Calculated properties

HSE run on PtReHf2 [P4/mmm] (remark: doubtful: differences from other cells or methods may come from unequal k-meshes, smearings or other settings) finished: modulus of rigidity (Hill average) = 92.56 GPa, aggregate Young's modulus Y (VRH) = 241.7 GPa, elastic modulus C11 = 350.7 GPa, elastic modulus C12 = 153.2 GPa, elastic modulus C13 = 124.5 GPa, elastic modulus C33 = 357.7 GPa
MACE-MPA-0 (machine-learned potential) run on Lu3AlO [Pm-3m] finished: modulus of rigidity (Hill average) = 50.98 GPa, aggregate Young's modulus Y (VRH) = 126.9 GPa, elastic modulus C11 = 136.4 GPa, elastic modulus C12 = 56.09 GPa, elastic modulus C44 = 59.79 GPa, VRH Poisson's ratio = 0.245